Calculated properties

With HSE06 + SOC, we obtain for valence-band holes in orthorhombic Sr3AlAs3 in Cmce a thermopower at 600 K for a doping level of 1e+18 cm⁻³ of 632 μV K⁻¹, a thermopower at 600 K for a doping level of 1e+19 cm⁻³ of 434 μV K⁻¹, a thermopower at 600 K for a doping level of 1e+20 cm⁻³ of 245 μV K⁻¹ and a thermopower at 600 K for a doping level of 1e+21 cm⁻³ of 93 μV K⁻¹.
With r2SCAN + SOC, we obtain for valence-band holes in trigonal Cu2ScGaO4 in P-3m1 (remark: The undoped crystal's own electrons and holes change the coefficient by 10 μV/K or more up to 10¹⁸ per cm³ at 900 K, and the second set's often at heavier doping and lower temperature too. Those values hang on the gap, and on giving electrons and holes the same relaxation time. r2SCAN usually makes a gap too narrow. HSE06 gives these bands a gap of 2.50 eV) a thermopower at 600 K for a doping level of 1e+18 cm⁻³ of 860 μV K⁻¹, a thermopower at 600 K for a doping level of 1e+19 cm⁻³ of 662 μV K⁻¹, a thermopower at 600 K for a doping level of 1e+20 cm⁻³ of 463 μV K⁻¹ and a thermopower at 600 K for a doping level of 1e+21 cm⁻³ of 264 μV K⁻¹.
With r2SCAN + SOC, we obtain for conduction electrons in elpasolite K2LiAlF6 a thermopower at 600 K for a doping level of 1e+18 cm⁻³ of -510 μV K⁻¹, a thermopower at 600 K for a doping level of 1e+19 cm⁻³ of -313 μV K⁻¹ and a thermopower at 600 K for a doping level of 1e+20 cm⁻³ of -136 μV K⁻¹.
Calculations on conduction electrons in cubic ordered Mg0.75Zn0.25Se in P-43m with HSE06 + SOC yield a thermopower at 600 K for a doping level of 1e+18 cm⁻³ of -372 μV K⁻¹, a thermopower at 600 K for a doping level of 1e+19 cm⁻³ of -186 μV K⁻¹ and a thermopower at 600 K for a doping level of 1e+20 cm⁻³ of -58 μV K⁻¹.